First-principles data

crystal & space group & case & method & remark & result \\
\hline
orthorhombic ordered RuCl2.5I0.5 & #38 & neutral Vac_Cl (site 3 of 3), 32-atom cell, from the pure elements & DFT-HSE06 & doubtful: it includes the strain energy of another functional's geometry & E_f 1.97 eV \\
zinc-blende BP (110) surface & - & 19.2 Å film & DFT-PBEsol & - & E_vac − E_CBM 5.21 eV \\
monoclinic Sc6Bi3TeS2 & #12 & - & DFT-r2SCAN & - & S-wave velocity of the polycrystalline material 2.623 km s⁻¹; Debye characteristic temperature from elastic data 303.0 K \\
trigonal Co3Pd5Ni2 & #156 & - & HSE12 & - & electronic density of states near the Fermi level (within about 0.4 eV) 0.334 states/eV per atom; spin polarization around the Fermi energy -36.90 %; max. atomic spin moment ms 2.354 Bohr magnetons \\
tetragonal Ta2NbGa2 (100) surface & #127 & 3.4 Å film & WC & doubtful: it includes the strain energy of another functional's geometry & surface energy γ 2.74 J m⁻² \\
Sr4Sb2N & I4/mmm & (100) surface, 7.5 Å film & DFT-PBEsol & - & WF 3.15 eV \\
Ca2AuGa & Amm2 & (010) surface, 8.2 Å film & DFT-r2SCAN & - & electronic density of states near the Fermi level (within about 0.2 eV) 0.807 states/eV per atom \\
orthorhombic ordered ZrTa0.25Nb0.75N2 & #38 & neutral O_i, 32-atom cell, from the pure elements & DFT-PBEsol & - & E_f 0.03 eV \\
rhombohedral Co2Se3 (0001) surface & #167 & 5.2 Å film & DFT (LDA) & - & electronic density of states near the Fermi level (within about 0.4 eV) 0.978 states/eV per atom; spin polarization around the Fermi energy 5.22 %; max. atomic spin moment ms 0.498 Bohr magnetons \\
hexagonal SrNiO3 & P63/mmc & - & DFT-PBEsol & - & cell volume per atom 11.7 Å³ per atom \\
orthorhombic Ti3AlN & #63 & - & SevenNet-0 (machine-learned potential) & - & heat of formation -1.03 eV/atom \\
tetragonal BaMgPtGe2 & #119 & - & DFT (LDA) & doubtful: it includes the strain energy of another functional's geometry & heat of formation -0.65 eV/atom \\